According to r2SCAN, the (32-52) twin boundary in WC-type WC has a shortest C–C interatomic distance of 2.68 Å, a nearest-neighbour C–W spacing (minimum) of 2.04 Å and a shortest W–W interatomic distance of 2.63 Å. According to r2SCAN, the Σ3 (22-1)/(001)[1-10] asymmetric tilt boundary in a diamond-cubic C bicrystal (remark: a lower structure may exist) has a minimum C-C distance of 1.43 Å.